Calculated properties

| compound | symmetry | functional | wavelength of the dip in R(λ) [nm] | reflectivity at the dip [%] |
|---|---|---|---|---|
| ZrNi2P2 | P-3m1 | DFT (r2SCAN) | 480 | 42 |
| Cu-Au-Zn compound CuAuZn | I4mm, #107 | DFT (r2SCAN) | 400 | 40 |
| Y-Au-Al compound Y₂Au₃Al₆ | P6̄2m, #189 | DFT (r2SCAN) | 630 | 45 |
| CaNiCuGa | R3m | DFT (r2SCAN) | 480 | 45 |
| Sn₂SbSe | P4/mmm, #123 | r2SCAN+rVV10 | 570 | 69 |
| Sr-Ca-Ga compound SrCaGa₃ | Cmcm, #63 | DFT (r2SCAN) | 430 | 39 |
| Mn₄Al₁₃Si₄ (manganese aluminum silicide) | F4̄3m, #216 | DFT (r2SCAN) | 620 | 52 |
| skutterudite BaPt₄Ge₁₂ | - | DFT (r2SCAN) | 610 | 43 |
| Mn₇GaN₂ (manganese gallium nitride) | P4/mmm, #123 | DFT (r2SCAN) | 450 | 40 |
| Ba₂AuGe (barium gold germanide) | P2₁/m, #11 | DFT (r2SCAN) | 390 | 28 |
| Sc-Co-Ni compound Sc₃CoNi₂ | P4/mmm, #123 | DFT (r2SCAN) | 560 | 38 |
| Ca-Zn-Al compound Ca₅Zn₄Al | P4/mmm, #123 | DFT (r2SCAN) | 650 | 48 |